Simulation summary

Crystal; Space group; System; Functional; Cubic forces at classical thermal displacements percent of harmonic; Four phonon percent of heat carrying phonons scattering; Tunnelling percent of conductivity
triclinic Ga(SO₄)F; P-1, #2; T = 300 K; DFT (r2SCAN); 12; 20; 6
rhombohedral Mg₂GaCr₃S₈; R-3m, #166; T = 600 K; DFT (r2SCAN); 24; 10; 7
orthorhombic BaYAgSe₂S; Cmcm, #63; T = 600 K; r²SCAN+rVV10; 29; 16; 12
Ti2Pd2GaBi; I-42d; at 300 K; DFT (r2SCAN); 16; 4; 1
rhombohedral iridium(III) fluoride (IrF₃); R-3c, #167; T = 600 K; DFT (r2SCAN); 23; 26; 5
InAsS3; Pnma; at 300 K; r²SCAN+rVV10; 17; 7; 15
tetragonal SrCaGa₂N₂; P4mm, #99; T = 300 K; DFT (r2SCAN); 18; 23; 5
tetragonal strontium metatantalate (SrTa₂O₆); P4/mmm, #123; T = 600 K; DFT (r2SCAN); 19; 21; 19